Computed values

With DFT (r2SCAN), we obtain for ScGaY2N4 (Pm) a theoretical density of 4.736 g/cm3, a mean nearest-neighbor separation of 2.068 Å, an a-axis lattice constant of 5.146 Å, a length of lattice vector b of 3.685 Å, a cell parameter along the c axis of 6.444 Å and an interaxial angle β in the conventional cell of 90.06 deg.
With DFT-LDA, we obtain for ZrGeSi2N4O2 (P1) a theoretical density of 3.817 g/cm3, a mean nearest-neighbor separation of 1.725 Å, an a-axis lattice constant of 5.116 Å, a length of lattice vector b of 5.475 Å, a cell parameter along the c axis of 5.478 Å and a mean interatomic distance between germanium and its 4 nearest neighbouring atoms of 1.807 Å.
Calculations on MgSnO3 (Cm) with DFT (PBEsol) yield a theoretical density of 5.721 g/cm3, a mean nearest-neighbor separation of 2.021 Å, an a-axis lattice constant of 13.45 Å, a length of lattice vector b of 3.186 Å, a cell parameter along the c axis of 5.175 Å and an interaxial angle β in the conventional cell of 90.23 deg.
With DFT (PBE), we obtain for HfSn5C6 (P31m) a theoretical density of 7.108 g/cm3, a mean nearest-neighbor separation of 2.191 Å, an a-axis lattice constant of 6.241 Å, a cell parameter along the c axis of 5.847 Å, a mean interatomic distance between tin and its 4 nearest neighbouring atoms of 2.207 Å and a mean interatomic distance between hafnium and its 4 nearest neighbouring atoms of 2.179 Å.
With DFT (PBE), we obtain for NiPt3GeSi3 (Pm) a theoretical density of 11.11 g/cm3, a mean nearest-neighbor separation of 2.421 Å, an a-axis lattice constant of 5.545 Å, a length of lattice vector b of 3.596 Å, a cell parameter along the c axis of 6.005 Å and an interaxial angle β in the conventional cell of 90.56 deg.
Calculations on InGaSc2O6 (R3) with DFT (PBE) yield a theoretical density of 5.196 g/cm3, a mean nearest-neighbor separation of 2.043 Å, an a-axis lattice constant of 5.345 Å, a cell parameter along the c axis of 14.35 Å and a mean interatomic distance between scandium and its 6 nearest neighbouring atoms of 2.143 Å.
Calculations on MgZn3S2Se2 (Fmm2) with DFT (PBEsol) yield a theoretical density of 4.254 g/cm3, a mean nearest-neighbor separation of 2.376 Å, an a-axis lattice constant of 7.854 Å, a length of lattice vector b of 7.910 Å, a cell parameter along the c axis of 11.12 Å and a mean interatomic distance between zinc and its 4 nearest neighbouring atoms of 2.387 Å.
With DFT (PBE), we obtain for InAg (P4/mmm) a theoretical density of 8.682 g/cm3, a mean nearest-neighbor separation of 3.105 Å, a mean interatomic distance between indium and its 12 nearest neighbouring atoms of 3.111 Å and a mean interatomic distance between silver and its 12 nearest neighbouring atoms of 3.111 Å.
Calculations on LaSn4 (Cmcm) with DFT (PBEsol) yield a theoretical density of 7.576 g/cm3, a mean nearest-neighbor separation of 3.150 Å, an a-axis lattice constant of 4.652 Å, a length of lattice vector b of 17.06 Å, a cell parameter along the c axis of 6.781 Å and a mean interatomic distance between lanthanum and its 13 nearest neighbouring atoms of 3.440 Å.
With DFT (PBEsol), we obtain for AlIn2GaN4 (Cm) a theoretical density of 6.066 g/cm3, a mean nearest-neighbor separation of 1.968 Å, an a-axis lattice constant of 10.83 Å, a length of lattice vector b of 6.676 Å, a cell parameter along the c axis of 7.904 Å and an interaxial angle β in the conventional cell of 132.9 deg.
With DFT (PBE), we obtain for Cs2SnBr3I3 (Fmm2) a theoretical density of 4.170 g/cm3, a mean nearest-neighbor separation of 3.067 Å, an a-axis lattice constant of 11.61 Å, a length of lattice vector b of 11.71 Å, a cell parameter along the c axis of 11.77 Å and a mean nearest-neighbour distance of Br of 2.673 Å.
With PBE+D3(BJ), we obtain for ZnCdHg2I8 (I-42m) a theoretical density of 5.643 g/cm3, a mean nearest-neighbor separation of 2.750 Å, an a-axis lattice constant of 6.133 Å, a cell parameter along the c axis of 24.94 Å, a mean interatomic distance between cadmium and its 4 nearest neighbouring atoms of 2.821 Å and a mean interatomic distance between zinc and its 4 nearest neighbouring atoms of 2.640 Å.